Simulation summary

interstitial H near the interface of amorphous SiO$_2$ on amorphous InGaZnO$_4$ (model 2), within amorphous InGaZnO$_4$, 3.1 Å off interface 1, attached to 1 O in charge state q = +1, to 1 Zn in charge state q = -1 / HSE06 (remark: one site in one model; shallow levels aren't counted) / stable charge across the gap of amorphous InGaZnO4 1 e
oxygen-vacancy–fluorine complex near the interface of an amorphous Al$_2$O$_3$ film on amorphous InGaZnO$_4$, 1.2 angstroms inside the Al$_2$O$_3$ (amorphous) from interface 1 / HISS (remark: one site in one model; shallow levels aren't counted; includes a wider rearrangement of the stack) / stable charge across the gap of amorphous InGaZnO4 1 e